First-principles data

r2SCAN+rVV10 gives the reaction C5H13O2Si* + H2O → C5H14O3Si + H* at a full inhibitor layer of trimethoxy(propyl)silane (bound by Si(nPr)(OMe)3 + H* → SiC5H13O2* + CH4O; 2.8 per nm²) on amorphous SiO₂ surface bearing 4.1 OH groups per nm² (1.45 nm² cell) (remark: this method missed its lab check on layers' densities and losses; one patch of a glass that a learned potential made; the slab has a lower form) an energy barrier with respect to the adsorbed state of 1.39 eV, an energy of the transition state with respect to the separated reactants of 0.93 eV, a ΔE_rxn (separated reactants → adsorbed products) of 0.16 eV, a reaction energy from the separated reactants to the separated products of 1.01 eV and an energy required to desorb the gaseous product of 0.84 eV.